Calculated properties

r2SCAN+rVV10 run on hydrogen-terminated germanium (111) with one Ge-H bond per top-layer atom, etch step (*Ge)GeH2Cl → *GeCl + GeH2(g) (GeH2 leaving), 1.25 nm² slab model (remark: this method missed its lab check on barriers; the products lie above the transition state; the saddle covers only part of the step) finished: activation barrier = 1.65 eV, overall barrier (largest rise from any state to a later one, desorption included) = 2.29 eV
r2SCAN+rVV10 run on Zr(NEtMe)4 adsorbed on bare GaAs(110), molecular adsorption, coverage 0.55 nm⁻² finished: deformation energy of the surface = 0.94 eV, deformation energy of the adsorbate = 1.30 eV, interaction energy of the deformed adsorbate and surface = -4.33 eV, nonlocal dispersion term of the adsorption energy = -1.00 eV
HISS run on O vacancy with added S near the amorphous Al2O3/amorphous InGaZnO4 interface, distance from interface 1 into the amorphous InGaZnO4: 2.4 Å (remark: one site in one model; a metastable level in HSE06; the passivant doesn't stay bonded at the defect; includes a wider rearrangement of the stack; the same calculation in HSE06 missed its lab check) finished: transition level above valence band of amorphous InGaZnO4 (+5/+4) = 2.36 eV
optB88-vdW//rev-vdW-DF2 run on C6H6/Pt(111) (remark: the same calculation in rev-vdW-DF2 missed its lab check) finished: adsorption energy (negative if bound) = -1.83 eV, formation energy (against CH4(g) and H2(g)) = 4.45 eV
DD-PBE0 on HSE06 geometries run on monoclinic gallium sesquioxide, (Be(Ga)–Cl(O)) defect complex, charge +1, spin 1/2, on the Ga site with 4 O at a mean 1.84 Å and the O site with 3 Ga at a mean 1.91 Å, about C1 symmetry, nucleus: Ga with 4 O at 1.81 to 1.89 Å, 3.16 Å from the atom with the most spin finished: quadrupole coupling eQVzz/h of ⁶⁹Ga = 25.0 MHz, net spin on the atom (in its Voronoi cell) = -0.003 electrons
HSE06 ΔSCF on r2SCAN+rVV10 geometries run on OH-terminated α-cristobalite SiO2(101) bearing 4.9 single Si–OH groups per square nanometer, C atom (in C6H20InN3; bonded to 3 H and N; 1.2 Å above the adsorbate-free surface's top heavy atom) of reacted In(NMe2)3 (turned into C6H20InN3 (with H2 from the slab, on O)), adsorption density 0.61 nm⁻² (remark: not checked against measurements; other products may be lower) finished: core-level C 1s binding-energy shift (relative to C bonded to 3 H and N in gaseous In(NMe2)3) = 0.10 eV
ωB97M-V/SMD//B3LYP-D4 with 12 explicit outer waters plus a DLPNO-CCSD(T) correction found without them run on the aqueous equilibrium [Ag(C2H3N3)(H2O)2]⁺ + C2H3N3 ⇌ [Ag(C2H3N3)2]⁺ + 2 H2O, ligand, in any protonation state: 1,2,4-triazole (remark: the same calculation in ωB97M-V/SMD missed its lab check; the method's mean absolute error on like measurements is 2.3 log units) finished: log10 of the binding constant at 25 °C = 5.0
r2SCAN+rVV10 run on initially bare monoclinic WO3(001), after replacing 0.9 O per nm² by 2 F each, reaction O(surface) + F2(g) → 2 F(surface) + 1/2 O2(g), 1.08 nm² cell (remark: not checked against measurements) finished: mean reaction energy (from zero up to this coverage) = -4.10 eV
RPBE//rev-vdW-DF2 run on bimolecular surface reaction of MoF6 and BH2 adsorbates to MoF5 and BH2F adsorbates on the (111) face of molybdenum (remark: this method puts whole depositions too far uphill) finished: reaction energy (each species adsorbed separately) = -0.91 eV
hybrid DFT (HSE06) run on interstitial H near the interface of amorphous Al2O3 on amorphous SiO2, 4.7 Å into the amorphous SiO2 from interface 1, bonded to 1 O at charge +1, bonded to 1 Si at charge -1 (remark: one site in one model; the H stays a proton, with its electrons on the stack's own atoms) finished: net spin moment (charge state 0) = 1 μB, length of the H atom's shortest bond, to O (charge state 0) = 0.961 Å, intrinsic atomic orbital (IAO) charge of the H atom (charge state 0) = 0.41 e, largest Hirshfeld spin of one atom, on Si (charge state 0) = 0.69 μB
RPBE//r2SCAN+rVV10 run on clean AlN(000-1)-(2×2) surface with Al adatoms, reaction CBr4(g) → CBr3* + Br* (dissociative adsorption; CBr3 goes to the Al adatom and Br to the N rest atom) at an adatom and the nearest rest atom (bare Al and bare N), lateral cell area of 1.00 nm² (remark: not checked against measurements) finished: reaction energy (from the separated reactants to the product) = -1.52 eV
hybrid DFT (HSE06) run on a-Al2O3 on a-InGaZn4O7, O atom (bonded to 1 H at 0.97 Å, 2 Al at 1.90 to 1.92 Å and 1 Zn at 2.22 Å; bonded to the added H; 0.4 Å into the amorphous Al2O3 from the interface) at N on O's site with added H (charge +5; spin moment 1 μB; 1.1 Å into the amorphous InGaZn4O7 from the interface) in a stack (remark: one small model of the interface; includes a wider rearrangement of the stack; atoms move off their sites) finished: intrinsic-atomic-orbital (IAO) charge of O (ground state) = -0.84 e
DFT (PBEsol) run on titanium(III) nitride (space group Fm-3m, No. 225), open step (edge ∥ [11-2]) on the (111) surface (Ti termination), unreconstructed single-layer step, (7 11 9) vicinal, 13.4 Å terraces, second-lowest-energy PBEsol edge termination at midway chemical potentials, least-coordinated atom Ti with 2 neighbours, stoichiometric (remark: such dipoles came out smaller than the few measured ones) finished: step dipole moment per period (positive if it lowers the work function) = 1.042 D
RPBE on r2SCAN geometries run on Ti2CN (space group I41/amd, No. 141), vacancy-mediated migration of hafnium, ordered alloy, substitutional on the Ti site, paired with a Ti vacancy (remark: not checked against measurements) finished: solute-vacancy binding energy (positive if they attract) = 0.14 eV
DFT (r2SCAN) run on ZnO (P63mc) at a doping level of 1.2×10²¹ cm⁻³ (2.78% substitution of Zn by V), neutral dopants arranged periodically, fixed undoped r2SCAN cell, without spin-orbit interaction (remark: not checked against measurements) finished: mean energy of the lowest majority-spin V d level in the conduction band (above the valence band edge) = 1.40 eV, bottom of the lowest majority-spin V d level in the conduction band (above the valence band edge) = 1.38 eV, top of the lowest majority-spin V d level in the conduction band (above the valence band edge) = 1.42 eV, filling of the lowest majority-spin V d level in the conduction band = 100 %, share on V of the lowest majority-spin V d level in the conduction band = 81 %
r2SCAN ΔSCF on r2SCAN+rVV10 geometries run on hydroxylated (0001) surface of wurtzite ZnO with 5.6 bridging OH groups per nm², surface O atom (bonded to H and Zn, and to Si of the adsorbate; 0.6 Å above the adsorbate-free surface's top heavy atom) beside intact adsorbed trisilylamine, adsorption density 0.92 nm⁻² (remark: its lab check passed, but had no case like this; the slab has an unscreened polarization field; the slab's own field lowers the top's lines by roughly 0.2 eV against the substrate's; at best metastable, as a reacted form is lower; a bond of the surface opens) finished: core-level O 1s binding energy (from the vacuum level of the adsorbate-free surface, calibrated to one measured line) = 535.50 eV, core-level O 1s binding-energy shift (relative to the substrate's own line) = 2.23 eV, initial-state part of the O 1s shift (relative to the substrate's own line) = 1.02 eV
r2SCAN-D4/SMD//B3LYP-D4 run on aqueous HF + H3O⁺ attack on the Ge-H bond of the SiGe model cluster GeH2(SiH3)-H, microsolvated by 3 additional H2O, c(preassociated etchant) = 1 mol/L, direct path without an adduct (remark: this method missed its lab check; ωB97M-V's barriers for Ge and SiGe are far above those from measured etch rates) finished: Gibbs energy barrier at 25 °C (largest rise from the reactants or any minimum reached first) = 122.2 kJ/mol, log10 of the Eyring rate per bond in s⁻¹ (25 °C, 1 mol/L of preassociated etchant) = -8.6
HISS run on a Si vacancy near the interface of Si3N4 on Si(001), 2.5 Å into the Si from interface 1, at a site bonded to 4 Si, Fermi level at the VBM of Si, against Si (remark: one site in one model; includes a wider rearrangement of the stack; its rebonding leaves an atom further out short of a bond; not converged with the cell's size; not checked against measurements) finished: formation energy (charge 0) = 3.33 eV, formation energy (charge -2) = 5.54 eV
DD-PBE0 on HSE06 geometries run on diamond cubic Si (space group Fd-3m), Bi on Si's site next to a vacancy of Si, charge +1, spin 1, about Cs symmetry, nucleus: Si with 4 Si at 2.36 to 2.37 Å, 3.83 Å from the atom with the most spin, mean of 2 alike (remark: the ground state is unsure) finished: net spin on the atom (in its Voronoi cell) = 0.031 electrons
DFT (r2SCAN) run on titanium disilicide (space group Fddd, No. 70), point defect S(i), other low-energy position, S in place of a host Si pushed off-site, S neighbors Ti ×5 and Si ×7, S offset 0.06 Å from the nearest regular Si lattice site finished: shortest S-Ti distance = 2.49 Å, shortest S-Si distance = 2.61 Å
ωB97M(2) with measured sublimation enthalpies and rev-vdW-DF2's formation energy of the solid run on the reaction NiCp(NO)(g) + 2 SiH4(g) → NiSi2(s) + 1/2 CpH(g) + 5/4 C2H4(g) + NH3(g) + H2O(g) (remark: the same calculation in ωB97M-V missed its lab check) finished: reaction enthalpy at 298 K = -4.10 eV
hybrid DFT (HSE06) run on Ga-vacancy defect near the interface of a pseudomorphically strained Al0.5Ga0.5N epilayer on GaN(0001), 4.1 Å from interface 1 toward the Al0.5Ga0.5N interior, Ga-face ((0001)) GaN abutting Al0.5Ga0.5N, 4 N neighbour shell (remark: one site in one model; this method missed its lab check) finished: isotropic N-14 hyperfine coupling of the atom with the most spin (charge state -1) = 15.6 MHz
DFT (r2SCAN) run on Ru (space group P63/mmc), Ti-Cl pair (Ti on Ru's site and Cl off-centre on a vacant Ru site), 96-site supercell (remark: this method missed its lab check on indium's pairs in Cu and Ag; may include binding to the vacancy beside Cl) finished: binding energy (of the most stable configuration found, positive if they attract) = 0.383 eV
LAK on r2SCAN geometries run on non-crystalline Ga-Zn oxide of metal composition Ga:Zn = 1:2, Ga atom (bonded to 4 O; 3.02 Å from the defect) at an O vacancy holding one H (charge +1; as H on metal; the missing O was bonded to 1 Ga and 3 Zn; nearest metals Zn at 1.8 Å, Zn at 1.9 Å, Zn at 2.8 Å, Ga at 3.0 Å and Zn at 3.2 Å) (remark: such values missed their lab check; a learned potential made the glass; includes a lasting rearrangement of the glass) finished: quadrupole coupling C_Q of ⁷¹Ga = 16.7 MHz